Calculated properties

monoclinic ZrHfO4 (Pc), Mg-vacancy pair (Mg_Hf–V_O), ferroelectric orthorhombic phase with alternating (001) planes of Hf and Zr, q = -2, at the O site neighboring 2 Hf at 2.13–2.25 Å and 2 Zr at 2.13–2.26 Å by DFT (r2SCAN) (remark: such values missed their lab check) → initial-state O 1s binding-energy shift from the perfect crystal (one atom 1.9 Å from the defect's centre) -0.63 eV, initial-state O 1s binding-energy shift from the perfect crystal (mean over 2 atoms 2.1 Å from the defect's centre) -0.68 eV, initial-state O 1s binding-energy shift from the perfect crystal (one atom 2.9 Å from the defect's centre, the 3rd highest in value of 3 sorts there) -0.66 eV, initial-state O 1s binding-energy shift from the perfect crystal (one atom 2.9 Å from the defect's centre, the 2nd highest in value of 3 sorts there) -0.59 eV, initial-state O 1s binding-energy shift from the perfect crystal (one atom 2.9 Å from the defect's centre, the highest in value of 3 sorts there) -0.15 eV, initial-state O 1s binding-energy shift from the perfect crystal (one atom 3.1 Å from the defect's centre) -0.26 eV
baddeleyite-type HfO2, P incorporated on the O sublattice (P_O), defect charge +1, O site with CN = 3, host d(O–Hf) = 2.04–2.14 Å by DFT (r2SCAN) (remark: such values missed their lab check) → initial-state O 1s binding-energy shift from the perfect crystal (one atom 4.2 Å from the defect's centre) 0.48 eV, initial-state O 1s binding-energy shift from the perfect crystal (one atom 4.5 Å from the defect's centre) 0.41 eV
α-quartz SiO2 (P3221), Zr on Si's site next to interstitial H, charge +1 by DFT (r2SCAN) (remark: such values missed their lab check) → initial-state O 1s binding-energy shift from the perfect crystal (one atom 3.4 Å from the defect's centre, the 3rd highest in value of 3 sorts there) 0.82 eV, initial-state O 1s binding-energy shift from the perfect crystal (one atom 3.4 Å from the defect's centre, the 2nd highest in value of 3 sorts there) 1.10 eV, initial-state O 1s binding-energy shift from the perfect crystal (one atom 3.4 Å from the defect's centre, the highest in value of 3 sorts there) 1.28 eV, initial-state O 1s binding-energy shift from the perfect crystal (one atom 3.6 Å from the defect's centre) 0.81 eV, initial-state O 1s binding-energy shift from the perfect crystal (one atom 3.9 Å from the defect's centre) 0.93 eV
monoclinic ZrO2 (P2_1/c), Si-O pair (Si_Zr–O_i), in the q = 0 charge state by DFT (r2SCAN) (remark: such values missed their lab check) → initial-state O 1s binding-energy shift from the perfect crystal (one atom 0.9 Å from the defect's centre) 1.79 eV, initial-state O 1s binding-energy shift from the perfect crystal (one atom 1.9 Å from the defect's centre) 0.29 eV, initial-state O 1s binding-energy shift from the perfect crystal (one atom 2.0 Å from the defect's centre, the 3rd highest in value of 3 sorts there) 0.13 eV, initial-state O 1s binding-energy shift from the perfect crystal (one atom 2.0 Å from the defect's centre, the 2nd highest in value of 3 sorts there) 0.23 eV, initial-state O 1s binding-energy shift from the perfect crystal (one atom 2.0 Å from the defect's centre, the highest in value of 3 sorts there) 2.07 eV, initial-state O 1s binding-energy shift from the perfect crystal (one atom 2.6 Å from the defect's centre) 0.44 eV
monoclinic Ga2O3, S-vacancy pair (S_O–V_O), defect charge 0, O site with CN = 3, host d(O–Ga) = 1.84–1.94 Å by DFT (r2SCAN) (remark: such values missed their lab check) → initial-state O 1s binding-energy shift from the perfect crystal (one atom 2.6 Å from the defect's centre) -0.22 eV, initial-state O 1s binding-energy shift from the perfect crystal (one atom 3.1 Å from the defect's centre) -0.18 eV, initial-state O 1s binding-energy shift from the perfect crystal (one atom 3.2 Å from the defect's centre) 0.30 eV, initial-state O 1s binding-energy shift from the perfect crystal (one atom 3.3 Å from the defect's centre) -0.22 eV, initial-state O 1s binding-energy shift from the perfect crystal (one atom 3.7 Å from the defect's centre) 0.15 eV, initial-state O 1s binding-energy shift from the perfect crystal (mean over 2 atoms 3.8 Å from the defect's centre, the lower in value of 2 sorts there) -0.17 eV
α-Al2O3 (R-3c), interstitial Ir, charge -1 by DFT (r2SCAN) (remark: such values missed their lab check) → initial-state O 1s binding-energy shift from the perfect crystal (mean over 2 atoms 3.0 Å from the defect's centre, the lower in value of 2 sorts there) -0.90 eV, initial-state O 1s binding-energy shift from the perfect crystal (one atom 3.0 Å from the defect's centre, the higher in value of 2 sorts there) 0.16 eV, initial-state O 1s binding-energy shift from the perfect crystal (one atom 3.2 Å from the defect's centre) -0.41 eV
bixbyite In2O3 (Ia-3), interstitial O, charge 0 by DFT (r2SCAN) (remark: such values missed their lab check) → initial-state O 1s binding-energy shift from the perfect crystal (one atom 2.9 Å from the defect's centre, the higher in value of 2 sorts there) -0.02 eV, initial-state O 1s binding-energy shift from the perfect crystal (one atom 3.1 Å from the defect's centre) 0.21 eV, initial-state O 1s binding-energy shift from the perfect crystal (one atom 3.6 Å from the defect's centre) 0.03 eV, initial-state O 1s binding-energy shift from the perfect crystal (one atom 4.1 Å from the defect's centre) 0.21 eV, initial-state O 1s binding-energy shift from the perfect crystal (one atom 5.3 Å from the defect's centre) 0.16 eV
wurtzite ZnO (P6_3mc), Ru incorporated on the Zn sublattice (Ru_Zn), in the q = +2 charge state by DFT (r2SCAN) (remark: such values missed their lab check) → initial-state O 1s binding-energy shift from the perfect crystal (mean over 3 atoms 1.9 Å from the defect's centre) 1.98 eV, initial-state O 1s binding-energy shift from the perfect crystal (one atom 2.1 Å from the defect's centre) 1.11 eV, initial-state O 1s binding-energy shift from the perfect crystal (one atom 2.2 Å from the defect's centre) 1.08 eV